Computed values

[HSE06] Y2Cr2C3 (yttrium chromium carbide) (C2/m), (001)-plane biaxial strain: +2%, cell clamped out of plane: theoretical band gap = 0.00 eV
[HSE06+D3(BJ)] C4H8N10O8 (P-1), +3% biaxial strain in the (001) plane, other dimensions held (remark: doubtful): CBM effective mass = 5.68 m_0
[r2SCAN] Cd5S3Se2 (Immm), applied [001]–[100] shear of +0.75%: E_strain = 0.152 meV per atom, shearing stress = 0.299 GPa
[DD-RSH-CAM] Au3NbSe3Te (R3m): strong-absorption edge at α = 10 × 10⁴ cm⁻¹ = 2.669 eV, reflectance R at λ = 589 nm = 27.81 %, refractive index n (λ = 589 nm) = 3.231, imaginary part of the refractive index at 589 nm = 0.000, refractive index n (λ = 193 nm) = 1.771, imaginary part of the refractive index at 193 nm = 1.491
[PBEsol+SOC] NdSb2O4Cl (P4/mmm): net magnetization = 0.36 Bohr magnetons per atom
[PET-OMat-S (machine-learned potential)] intermetallic Ni2CoIn2 (P3m1): bulk modulus B0 = 107 GPa
[r2SCAN-L] Zr3TiS8 (P-43m): cell volume per atom = 20.1 Å³/atom
[r2SCAN] In2Al4P3Sb3 (P-4m2): formation energy = -0.35 eV per atom
[r2SCAN] SnPb3SSe3 (I4mm) (remark: doubtful: the gap is so narrow that the bands may be crossed or inverted): theoretical band gap = 0.02 eV
[r2SCAN] YNbIr2Sb2 (yttrium niobium iridium antimonide) (Pmn21): directional harmonic mean hole mass ⟨1/mh*⟩⁻¹ = 0.524 m_0
[r2SCAN+D3(BJ)] InGa2Sb3As6 (P3m1): formation energy = -0.03 eV per atom
[GFN1-xTB (tight binding)] NbMo3S2Se6 (P3m1) (remark: doubtful: it relaxed to a cell whose proportions differ from the given one's by over 8%): theoretical band gap = 0.00 eV
[r2SCAN+rVV10] SnHgSe2 (tin mercury selenide) (P3m1): cell volume per atom = 30.8 Å³/atom
[evGW@r2SCAN] Ag2TlNbO4 (silver thallium niobium oxide) (I-42m): theoretical band gap = 3.81 eV
[LDA] HfGa2-type TiAl2, under biaxial strain of -1.5% in the (001) plane: N(E) within ~0.4 eV of EF = 0.461 states/eV per atom
[BEEF-vdW] Ta5Rh (Cmmm), +1% uniaxial strain along [100]: N(E) within ~0.2 eV of EF = 0.767 states/eV per atom, E_strain = 0.714 meV per atom, axial stress under uniaxial loading (tensile positive) = 1.453 GPa
[r2SCAN] Cs2NbO3F (I4mm): theoretical minimum direct band gap = 2.827 eV
[r2SCAN] Pb2SnS2Te (P3m1) (remark: doubtful): directional harmonic mean hole mass ⟨1/mh*⟩⁻¹ = 0.114 m_0
[LDA (VWN)] intermetallic FeMn (Pm-3m) (remark: doubtful: the result may owe much to the strain of another method's geometry): net magnetization = 1.60 Bohr magnetons per atom
[MACE-MPA-0+D3(BJ) (machine-learned potential)] In3Se2S (P3m1): cell volume per atom = 29.2 Å³/atom
[HSE06+D3] ZnAs2Te (R3m), under biaxial strain of -0.5% in the (0001) plane: cell length a = 3.968 Å, lattice parameter c = 21.52 Å, density ρ = 5.820 g cm⁻³, mean nearest-neighbour distance = 2.519 Å, minimum distance from As to its nearest neighbors = 2.457 Å, maximum first-shell As–neighbour separation r_max = 2.574 Å
[r2SCAN] Ga2ScB2N5 (R3m): strong-absorption edge at α = 10 × 10⁴ cm⁻¹ = 3.846 eV, reflectance R at λ = 589 nm = 18.67 %, refractive index n (λ = 589 nm) = 2.521, imaginary part of the refractive index at 589 nm = 0.000, refractive index n (λ = 193 nm) = 2.595, imaginary part of the refractive index at 193 nm = 1.100
[LDA] Ta2MoOs (Fm-3m), +1.5% biaxial strain in the (111) plane: theoretical band gap = 0.00 eV
[PBEsol] intermetallic Nb7Sn (I4/mmm), under biaxial strain of +2.4% in the (110) plane: cell volume per atom = 18.3 Å³/atom